Calculated properties

[r²SCAN] Fe3 Ga1 Mn1 (P2₁/m, monoclinic): largest atomic magnetic moment = 3.38 μB, μ_0M_s = 2.05 T, absolute value of the spin polarization at E_F = 28 %, magnetic energy difference ΔE = E_other − E_FM (lowest-energy other order) = 71 meV per magnetic atom
[r²SCAN] Co2Pd3O9 (P-1): largest atomic magnetic moment = 2.54 μB, μ_0M_s = 0.00 T, magnetic energy difference ΔE = E_other − E_FM (lowest-energy other order) = -33 meV per magnetic atom